Computed values

indium gallium zinc oxide InGaZnO₄ (space group P2/m), N–Si complex (N_{O}–Si_{Ga}), row-type Ga/Zn arrangement, net charge: +2, defect symmetry: C1
functional: HSE06 at r²SCAN's lattice
⟨d(Si–O)⟩ over 2 O neighbors of the defect Si: 1.653 Å
bond length r(N–O) in the defect centre: 1.544 Å